Computed values

Q: What does ωB97X-D3(BJ) give for the reactant complex of the gas-phase abstraction Cu(P(CH3)3)(acac) + NH2 → Cu(CH3C(O)CHC(CH2)O)(P(CH3)3) + NH3 (doublet; acac: acetylacetonate)?
A: The r(C–H) of the scissile bond is 1.10 angstrom, the Mayer bond order (MBO) of the C–H bond cleaved during the reaction is 0.96, the r_N–H (bond formed during the reaction) is 5.00 angstrom and the MBO(N–H) for the bond formed during the reaction is 0.00.

Task: estimate the optB88-vdW//rev-vdW-DF2 result for HCOO on CH₂CHCHCH₂-precovered Ru(0001) (2.0 CH₂CHCHCH₂/nm²) (surface cell area 1.02 nm²) (remark: the same calculation in rev-vdW-DF2 missed its lab check on clean surfaces).
Answer: formation energy referenced to gas-phase H₂O, CH₄ and H₂ 0.49 eV and ΔE_ads relative to the clean surface (positive = weaker adsorption) -0.05 eV

Task: estimate the rev-vdW-DF2 result for B-site Mn substitutional in a freestanding hexagonal BN sheet (remark: depends on the cell's size; not checked against measurements).
Answer: formation energy when neutral (from α-Mn and α-B) 5.72 eV

Task: estimate the rev-vdW-DF2 result for the H penetration TS at ScSi(010) (Sc-terminated) (axes c < a < b, the most weakly bound atom of an adsorbed layer of 10.3 H atoms/nm² (6 per cell), with the others left on the surface, between its most stable site up to 2.15 Å deep and that 2.15 to 4.3 Å deep).
Answer: maximum displacement d_max of any host atom in response to all H in the supercell 0.31 angstrom and elastic energy stored in the cell's host lattice by all its hydrogen atoms 0.98 eV